First-principles data

[r2SCAN] YZnSi [P63/mmc]: λ_dip (reflectance) = 410 nm, dip reflectance = 40 %
[r2SCAN] Au5GeSb4 [I4/mmm]: λ_dip (reflectance) = 560 nm, dip reflectance = 78 %
[r2SCAN] MgZr2Pd3 [P4/mmm]: λ_dip (reflectance) = 420 nm, dip reflectance = 30 %
[r2SCAN] Y6IrSi2 [P-62m]: λ_dip (reflectance) = 570 nm, dip reflectance = 38 %
[r2SCAN] Y3Mg3PdPt2 [P-62m]: λ_dip (reflectance) = 400 nm, dip reflectance = 37 %
[r2SCAN] MgInSn [P2/m]: λ_dip (reflectance) = 420 nm, dip reflectance = 76 %
[r2SCAN] ZrTaMn2Ir2Al2 [P-4m2]: λ_dip (reflectance) = 430 nm, dip reflectance = 42 %
[r2SCAN] LuAg2 [I4/mmm]: λ_dip (reflectance) = 580 nm, dip reflectance = 43 %
[r2SCAN] Y2Ni3IrP4 [P-4m2]: λ_dip (reflectance) = 670 nm, dip reflectance = 46 %
[r2SCAN] LaScPd [P4/nmm]: λ_dip (reflectance) = 470 nm, dip reflectance = 41 %
[r2SCAN] Y3RhIr2Sn3 [P-62m]: λ_dip (reflectance) = 650 nm, dip reflectance = 44 %
[r²SCAN+rVV10] Y5BiTe4 [Immm]: λ_dip (reflectance) = 640 nm, dip reflectance = 17 %
[r²SCAN+rVV10] RbZr2Se6 [Immm]: λ_dip (reflectance) = 440 nm, dip reflectance = 26 %
[r2SCAN] Ca2CuP2 [C2/m]: λ_dip (reflectance) = 630 nm, dip reflectance = 34 %
[r2SCAN] LaRuSbO [P4/nmm]: λ_dip (reflectance) = 520 nm, dip reflectance = 31 %
[r2SCAN] Mo2PtC [P-3m1]: λ_dip (reflectance) = 450 nm, dip reflectance = 49 %
[r2SCAN] LaIr2B2 [Fddd]: λ_dip (reflectance) = 690 nm, dip reflectance = 33 %
[r2SCAN] V6WAl [Pm-3]: λ_dip (reflectance) = 410 nm, dip reflectance = 54 %
[r2SCAN] Hf4Ru3Ir [I4/mmm]: λ_dip (reflectance) = 450 nm, dip reflectance = 44 %
[r2SCAN] Ru2MnGa [P4/mmm]: λ_dip (reflectance) = 510 nm, dip reflectance = 49 %
[r2SCAN] Ca6MgZn5 [Cmmm]: λ_dip (reflectance) = 690 nm, dip reflectance = 48 %
[r2SCAN] BaSrIn [Pnma]: λ_dip (reflectance) = 460 nm, dip reflectance = 39 %
[r²SCAN+rVV10] Ba2CuAl [R3m]: λ_dip (reflectance) = 400 nm, dip reflectance = 24 %
[r2SCAN] MgRh2P2 [I4/mmm]: λ_dip (reflectance) = 650 nm, dip reflectance = 46 %
[r2SCAN] Mg3Zr12Zn [P4/mmm]: λ_dip (reflectance) = 440 nm, dip reflectance = 51 %
[r2SCAN] Sc5Au3 [P63/mcm]: λ_dip (reflectance) = 440 nm, dip reflectance = 42 %
[r²SCAN+rVV10] zirconium monochloride [R-3m]: λ_dip (reflectance) = 440 nm, dip reflectance = 37 %
[r2SCAN] Ti4AuC2Bi [P-6m2]: λ_dip (reflectance) = 480 nm, dip reflectance = 42 %
[r2SCAN] Sc4PtGa12 [Im-3m]: λ_dip (reflectance) = 460 nm, dip reflectance = 54 %
[r2SCAN] HfTi4Mn5 [P4/mmm]: λ_dip (reflectance) = 530 nm, dip reflectance = 41 %
[r2SCAN] TbIrIn [P-62m]: λ_dip (reflectance) = 540 nm, dip reflectance = 46 %
[r2SCAN] MgIr2Al [P4/mmm]: λ_dip (reflectance) = 670 nm, dip reflectance = 39 %